First-principles data

Calculations on monoclinic NaAu₃S₂ (C2/m) with GGA-PBE yield an average distance from the Na site to its 12 nearest neighbors of 3.423 Å.
Calculations on Na2TaNbO6 (Pm) with GGA-PBEsol yield an average distance from the Na site to its 12 nearest neighbors of 2.800 Å.